DFT results

According to r2SCAN+rVV10, SrCdSbBr [R-3m] has a computed least direct gap with spin-orbit coupling of 0.53 eV. At the r2SCAN+rVV10 level, Sn5S2Br6 [C2/m] shows a computed least direct gap with spin-orbit coupling of 1.58 eV. According to r2SCAN+rVV10, Sr₂ZnSbAs [No. 36] has a computed least direct gap with spin-orbit coupling of 0.42 eV. At the r2SCAN+rVV10 level, BaCaMgSb₂ [No. 36] shows a computed least direct gap with spin-orbit coupling of 0.77 eV. According to r2SCAN+rVV10, CsRbAuAs [No. 40] has a computed least direct gap with spin-orbit coupling of 1.19 eV. According to r2SCAN+rVV10, K₈OI₃Cl₃ [No. 166] has a computed least direct gap with spin-orbit coupling of 2.28 eV. At the r2SCAN+rVV10 level, BiScCl₆ [No. 5] shows a computed least direct gap with spin-orbit coupling of 3.28 eV. According to r²SCAN, Ag₂PbMgF₆ [No. 14] has a computed least direct gap with spin-orbit coupling of 3.53 eV.